Simulation summary

At the HISS level, Na₂MnSnCl₆ [R3, rhombohedral] (in the unit cell of Na₂MnSnBr₆) shows a magnetic moment of 0.5 μB/atom.
According to PBEsol+SOC, Na₂MoBr₆ [R3̄, rhombohedral] (uniaxial [112̄0] strain of -1.5%) has a magnetic moment of 0.2 μB/atom.